Compound, Space group, Case, Theory, Result
Y2Ag, P-62m, at 1 GPa, r²SCAN, ΔV/V0 -1.691 %
In4Ga2AlP7, R3m, +1% uniaxial strain along [1-100], SCAN+rVV10, calculated minimum vertical band gap 0.955 eV
SrB2PbO6, R-3, -, BEEF-vdW, CBM effective mass 0.91 m_e
Cd3HgS3Se, P4/mmm, -, GGA-PBEsol, elastic modulus C33 144.6 GPa; elastic modulus C44 28.94 GPa; isotropic Poisson ratio (VRH) 0.319; polycrystalline longitudinal sound velocity 4.166 km s⁻¹; transverse wave speed cT in a polycrystalline solid 2.146 km s⁻¹; Debye temperature from elastic constants 261.0 K
CdZn4O5, Immm, -, GGA-PBEsol, cell volume per atom 10.4 Å³/atom
Cr4CoNiB4, Pmmm, -2% biaxial strain in the (100) plane, r²SCAN, cell parameter a 3.075 Å; unit-cell edge length b 4.263 Å; c 6.455 Å; density ρ 7.239 g cm⁻³; mean nearest-neighbor separation 1.966 Å; minimum first-shell distance around Co 1.987 Å
HgZnSeTe, Pmn21, uniaxial strain ε = -1% along [100], PET-OMAD-S (machine-learned potential), cell volume per atom 27.8 Å³/atom
Pb3SeOI2, Cm, -, SevenNet-0 (machine-learned potential), softest optical mode frequency at q = 0 (negative if unstable) 16.43 cm^-1